SbAl3N2P2 [P3m1] by MACE-MPA-0 (machine-learned potential) → formation energy -0.5 eV atom⁻¹
SrNi2Si2 [I4/mmm] by r2SCAN meta-GGA → formation energy -0.6 eV atom⁻¹
AgCuSO4 [I-4] by rVV10 → formation energy -0.9 eV atom⁻¹
Cd3PCl3 [Pm] by r2SCAN meta-GGA → formation energy -0.9 eV atom⁻¹
PdAg2CuIn2 [P3m1] by SevenNet-0 (machine-learned potential) → formation energy -0.1 eV atom⁻¹
Mg4GaPb [Imma] by BEEF-vdW (remark: doubtful: it includes the strain energy of another functional's geometry) → formation energy 0.0 eV atom⁻¹
ordered Ge0.25Si0.75 [Pmmn] by HSE06 hybrid DFT (remark: doubtful: it includes the strain energy of another functional's geometry) → formation energy 0.0 eV atom⁻¹
niobium subnitride [I4_1/amd] by PET-OMat-S (machine-learned potential) → formation energy -0.8 eV atom⁻¹ [observed: Nb2N (hexagonal, P63/mmc): formation enthalpy -253.1 kJ/mol (298 K)]
CoIr3Ga4 [Im-3m] by r2SCAN meta-GGA → formation energy -0.4 eV atom⁻¹
GeIrF6 [P-3] by SevenNet-0 (machine-learned potential) → formation energy -1.7 eV atom⁻¹
KLaHf2O6 [Amm2] by r2SCAN meta-GGA → formation energy -3.6 eV atom⁻¹
ordered Ba3Mg0.5Hg0.5 [I4/mmm] by r2SCAN meta-GGA → formation energy -0.1 eV atom⁻¹